revTPSS run on ZnSe (space group P42/mnm) (remark: doubtful: the k-mesh, or the interpolation on it, may be too coarse) finished: reflectance at 589 nm = 22.92 %, refractive index at 589 nm = 2.800, extinction coefficient at 589 nm = 0.301; vs expt.: ZnSe (F-43m): refractive index 2.61 (at 600 nm)
HSE run on ScAg2Zn (space group P4mm), neutral Sc-on-Zn antisite, supercell of 32 atoms finished: density of states within about 0.4 eV of the Fermi level = 0.434 states/eV per atom
DFT-LDA run on ZrSnS4 (space group Pmn21), Bi substituting for Sn, 1 in 4 (remark: doubtful: it includes the strain energy of another functional's geometry) finished: substitution energy = 0.89 eV
GGA-PBEsol run on TaNb2VN4(11-20) slab (space group P-6m2), 4.3 Å slab finished: work function = 3.96 eV
r²SCAN run on MnCoPd3Ni3 (space group P4mm) finished: density of states within about 0.4 eV of the Fermi level = 0.762 states/eV per atom, spin polarisation near the Fermi level = -58.29 %, largest spin moment on one atom = 3.862 μB
HSEsol run on ordered Ge0.25Si0.75(100) slab (space group P-4m2), H-passivated thin film, t = 9.7 Å finished: electron affinity = 3.36 eV
r²SCAN run on anticotunnite Mg2Si, Ga replacing Si, 1/16 substitution finished: density of states within about 0.4 eV of the Fermi level = 0.206 states/eV per atom
r²SCAN run on ordered Mg0.5Cd0.5Te (space group Pmc21) finished: calculated band gap = 2.06 eV
r²SCAN run on SrCu2AsSb(100) slab (space group P4/nmm), 4.4 Å slab finished: surface energy = 0.65 J/m²
SG4 run on ScBiSb2Se6 (space group Cm), nanosheet, 1L nanosheet finished: calculated band gap = 0.80 eV
LDA (VWN) run on ZrCrB (space group P4/nmm), (001) surface, 20.1 Å film finished: density of states within about 0.2 eV of the Fermi level = 0.613 states/eV per atom
r2SCAN+SOC run on Y3C (space group Immm), Ca replacing Y (site 1 of 2), 1/27 substitution finished: density of states within about 0.4 eV of the Fermi level = 1.003 states/eV per atom
GGA-PBEsol run on Rh2PdSi2 (space group P4/mbm), neutral Si-on-Rh antisite, 30-atom cell finished: density of states within about 0.4 eV of the Fermi level = 0.324 states/eV per atom
MACE-MPA-0 (machine-learned potential) run on Hf5TaFe4 (space group P4/mmm) finished: volume = 16.4 Å³ per atom
DFT-LDA run on ordered Mg0.5Cd2.5Ga (space group Amm2) (remark: doubtful: it includes the strain energy of another functional's geometry) finished: energy of mixing from Mg3Ga and Cd3Ga in the Cmcm structure = -28.36 meV/atom
r²SCAN run on ordered Ga0.8Al0.2P (space group R3m), neutral Ga-site vacancy (site 1 of 4), supercell of 40 atoms finished: mean outward shift of the defect site's first shell of neighbours = -0.016 Å, largest shift of a host atom = 0.042 Å